* MnCoNi2 (space group P4/mmm): PET-OMat-S (machine-learned potential) E_form 0.0 eV atom⁻¹